La6RuCl11 (space group C2/m) | r2SCAN+rVV10 | La–Ru nearest-neighbor distance 2.55 Å | La–Cl nearest-neighbor distance 2.89 Å
Sr5NbN4F2 (space group Amm2) | r2SCAN | Nb–N nearest-neighbor distance 1.96 Å | Sr–N nearest-neighbor distance 2.44 Å | Sr–F nearest-neighbor distance 2.54 Å
Rb2ScNpS4 (space group P2/m) | r2SCAN+rVV10 | Sc–S nearest-neighbor distance 2.63 Å | Np–S nearest-neighbor distance 2.79 Å | Rb–S nearest-neighbor distance 3.24 Å
PaSe4Br6 (space group P-1) | r2SCAN+rVV10 | nearest-neighbour Se–Se distance 2.35 Å | Pa–Br nearest-neighbor distance 2.67 Å
double perovskite La2CoFeO6 (space group P21/c) | r2SCAN+U | Co–O nearest-neighbor distance 1.93 Å | Fe–O nearest-neighbor distance 2.00 Å | La–O nearest-neighbor distance 2.42 Å
Ac2Br5 (space group P21/m) | r2SCAN+rVV10 | Ac–Br nearest-neighbor distance 3.11 Å
LaNbSi (space group P4/nmm) | r2SCAN | Nb–Si nearest-neighbor distance 2.71 Å | La–Si nearest-neighbor distance 3.11 Å
Zr5TiNi6 (space group C2/m) | r2SCAN | Ti–Ni nearest-neighbor distance 2.46 Å | Zr–Ni nearest-neighbor distance 2.59 Å
K3Na2BiF9 (space group P-3m1) | r2SCAN | Bi–F nearest-neighbor distance 2.13 Å | Na–F nearest-neighbor distance 2.18 Å | K–F nearest-neighbor distance 2.57 Å
Cs4Pr6OsI13 (space group C2/m) | r2SCAN+rVV10 | Pr–Os nearest-neighbor distance 2.74 Å | Pr–I nearest-neighbor distance 3.22 Å | Cs–I nearest-neighbor distance 3.88 Å
CrMnRuGe (space group I-4m2) | r2SCAN | Cr–Ge nearest-neighbor distance 2.66 Å | Mn–Ru nearest-neighbor distance 2.66 Å
Ba5Ge2Bi (space group I4/mcm) | r2SCAN | nearest-neighbour Ge–Ge distance 2.74 Å | Ba–Ge nearest-neighbor distance 3.42 Å | Ba–Bi nearest-neighbor distance 3.75 Å
Ce2GeBr2 (space group R-3m) | r2SCAN+rVV10 | Ce–Ge nearest-neighbor distance 3.02 Å | Ce–Br nearest-neighbor distance 3.06 Å
Na2FeO3 (space group C2/m) | r2SCAN+U | Fe–O nearest-neighbor distance 1.84 Å | Na–O nearest-neighbor distance 2.21 Å
Pu2(CN2)N2 (space group P-3m1) | r2SCAN | C–N nearest-neighbor distance 1.23 Å | Pu–N nearest-neighbor distance 2.24 Å
Ba6Rh2Pd (space group P-31m) | r2SCAN | Ba–Rh nearest-neighbor distance 3.07 Å | Ba–Pd nearest-neighbor distance 3.27 Å
Y3Zn2In (space group P4/mmm) | r2SCAN | Y–Zn nearest-neighbor distance 3.06 Å | Y–In nearest-neighbor distance 3.27 Å
FeMo2O8(O2) (space group P-1) | r2SCAN+rVV10 | nearest-neighbour O–O distance 1.20 Å | Mo–O nearest-neighbor distance 1.68 Å | Fe–O nearest-neighbor distance 1.86 Å
NiAu4 (space group C2/m) | r2SCAN | Ni–Au nearest-neighbor distance 2.62 Å
Zn2V3O8 (space group P1) | r2SCAN+U | V–O nearest-neighbor distance 1.75 Å | Zn–O nearest-neighbor distance 1.93 Å
La7P5S (space group Cmcm) | r2SCAN+rVV10 | La–P nearest-neighbor distance 2.84 Å | La–S nearest-neighbor distance 3.00 Å
Bi2MnTeO8 (space group C2/m) | r2SCAN+U | Mn–O nearest-neighbor distance 1.88 Å | Te–O nearest-neighbor distance 1.92 Å | Bi–O nearest-neighbor distance 2.21 Å
Ca5BiP2 (space group I4/mcm) | r2SCAN+rVV10 | Ca–P nearest-neighbor distance 2.81 Å | Ca–Bi nearest-neighbor distance 3.43 Å
Na3Co2PdO6 (space group C2) | r2SCAN+U | Co–O nearest-neighbor distance 1.96 Å | Pd–O nearest-neighbor distance 2.03 Å | Na–O nearest-neighbor distance 2.29 Å
SrLaGa (space group Cmcm) | r2SCAN | nearest-neighbour Ga–Ga distance 2.64 Å | La–Ga nearest-neighbor distance 3.23 Å | Sr–Ga nearest-neighbor distance 3.46 Å
C13H9N4S3 (space group P-1) | r2SCAN+rVV10 | C–H nearest-neighbor distance 1.08 Å | C–N nearest-neighbor distance 1.31 Å | nearest-neighbour C–C distance 1.38 Å | N–S nearest-neighbor distance 1.64 Å | C–S nearest-neighbor distance 1.73 Å
Ca4RhSn (space group C2/c) | r2SCAN | Ca–Rh nearest-neighbor distance 2.93 Å | Ca–Sn nearest-neighbor distance 3.24 Å
MgCoMn3O8 (space group Cm) | r2SCAN+U | Mn–O nearest-neighbor distance 1.86 Å | Mg–O nearest-neighbor distance 1.95 Å | Co–O nearest-neighbor distance 2.06 Å
Ba4Mn2S4I5 (space group C2) | r2SCAN+rVV10 | Mn–S nearest-neighbor distance 2.24 Å | Ba–S nearest-neighbor distance 3.12 Å | Ba–I nearest-neighbor distance 3.52 Å
Li2V2SeS3 (space group P3m1) | r2SCAN | V–S nearest-neighbor distance 2.41 Å | V–Se nearest-neighbor distance 2.52 Å | Li–S nearest-neighbor distance 2.54 Å
Ra2EuBiO6 (space group R-3) | r2SCAN | Bi–O nearest-neighbor distance 2.11 Å | Eu–O nearest-neighbor distance 2.28 Å | Ra–O nearest-neighbor distance 2.99 Å
BaSr5 (space group C2/m) | r2SCAN | nearest-neighbour Sr–Sr distance 4.17 Å | Ba–Sr nearest-neighbor distance 4.21 Å